According to rev-vdW-DF2//r2SCAN+rVV10, 4H-SiC(0001), with one OH on each top Si atom, after replacing 1.0 OH per nm² by Cl (0.98 nm² cell) (remark: on the hexagonally stacked one of this polytype's two terraces; r2SCAN+rVV10 missed its lab check on level shifts; the starting surface has a lower form) has a shift of the vacuum level from the unmodified surface (against the potential deep in the slab) of 0.15 eV.